crystal & space group & theory & V/N [Å3/atom] \\
\hline
La-Au-Zn compound LaAu4Zn3 & #123 & DFT (PBEsol) & 19.2 \\